PBEsol gives MgAl2ZrO6 (P-3m1, no. 164) a static εr of 14.1.
r2SCAN predicts that NbRhNi2 (P4/mmm, no. 123) has a near-Fermi-level density of states (DOS, window half-width ≈ 0.2 eV) of 0.440 states/eV per atom, an average Fermi velocity of 2.516 10⁵ m/s, a Drude plasma energy ħω_p averaged over directions of 2.943 eV, an unscreened plasma energy in the basal plane of 2.952 eV, a ħω_p,c of 2.926 eV and a mean ρ0 × λ over crystal directions of 34.14 10⁻¹⁶ Ω m².
PBEsol gives BaZnIn3 (I-4m2) a near-Fermi-level density of states (DOS, window half-width ≈ 0.2 eV) of 0.348 states/eV per atom, a Drude plasma energy ħω_p averaged over directions of 4.669 eV, an unscreened plasma energy in the basal plane of 4.990 eV, a ħω_p,c of 3.950 eV, a mean ρ0 × λ over crystal directions of 18.34 10⁻¹⁶ Ω m² and a ρλ perpendicular to the c-axis of 16.46 10⁻¹⁶ Ω m².
OFR2 predicts that ScTa5 (P-62m, no. 189) has a volume per atom of 18.8 A^3/atom.
G0W0+BSE gives Ba2Nb2O7 (C2/m, no. 12) (+3% uniaxial strain along [010], other dimensions held) an EB of the lowest-lying direct exciton of 1.670 eV, a first bright exciton energy EX of 4.287 eV and an index of refraction at 589 nm (excitons included) of 1.886.
LDA (VWN) predicts that W5Mo (P4/mmm) has a near-Fermi-level density of states (DOS, window half-width ≈ 0.2 eV) of 0.513 states/eV per atom.
HSE06 predicts that FrCsTiCl6 (F-43m) (remark: without LO-TO splitting) has a highest-frequency Γ mode without LO–TO splitting of 327 cm^-1.
PBEsol gives Mg4RhCu (I422) (+2.25% shear strain between [110] and [001]) (remark: without LO-TO splitting) a highest-frequency Γ mode without LO–TO splitting of 291 cm^-1.
PBEsol gives Cd3Hg2SeTe4 (R3m, no. 160) (-2.4% biaxial strain in the (10-10) plane) a strain energy per atom of 7.497 meV atom⁻¹ and a half-trace of the in-plane stress tensor (compression negative) of -1.513 GPa.
r2SCAN+D3(BJ) gives GaAt3 (C2/m, no. 12) a Ga–neighbour distance averaged over the 6 closest atoms of 2.892 Å.
PBEsol gives RbClF6 (R-3m) a bulk modulus of 14 GPa.
PBEsol predicts that MnIrPtAu (Pmmm) (remark: not the ground state) has a volume per atom of 14.7 A^3/atom.